DFT results

Q: What does r2SCAN give for Cu2VSe2S2 (Cmm2) (remark: doubtful: it includes the strain energy of another functional's geometry)?
A: The mixing energy relative to Cu2VS4 and Cu2VSe4 in the P-42m structure is -3.173 meV/atom.